## Ag2CdGeS4 in I-42m, -1% uniaxial strain along [100]
PBEsol results
remark: without LO-TO splitting
highest optical phonon frequency at Γ: 366 cm-1

## potassium indium oxide KInO2 in #194
r2SCAN+D3(BJ)-ATM results
remark: without LO-TO splitting
highest optical phonon frequency at Γ: 520 cm-1

## SrPdH2 in R-3m
r²SCAN results
remark: without LO-TO splitting
highest optical phonon frequency at Γ: 1868 cm-1

## ordered In0.2Ga0.2Al0.6Sb in #44
PBEsol results
remark: without LO-TO splitting
highest optical phonon frequency at Γ: 326 cm-1

## S2 Se2 Sn7 Te3 in #12
MACE-MPA-0 (machine-learned potential) results
remark: without LO-TO splitting
highest optical phonon frequency at Γ: 172 cm-1

## MgLaCu2 in Fm-3m
optB88-vdW results
remark: without LO-TO splitting
highest optical phonon frequency at Γ: 199 cm-1

## yttrium zirconium phosphide Y2ZrP3 in #139, -0.5% biaxial strain parallel to (001)
PET-OMat-S (machine-learned potential) results
remark: without LO-TO splitting
highest optical phonon frequency at Γ: 321 cm-1

## Nb-Pt compound NbPt3 in #221, cell parameters taken from NbCo3
HSE06 results
remark: without LO-TO splitting
highest optical phonon frequency at Γ: 350 cm-1